Simulation summary

formula, space group, system, theory, magnetic-ion contribution to the states at the poorer edge of the DMFT gap (0 if there is no gap or a wide band sets it) [%]
Co₃Si, Fm3̄m, "j: 0.44, double counting: fixed, kelvin: 600", PBEsol+DMFT at 600 K with J = 0.44 eV and a fixed double counting, 0.0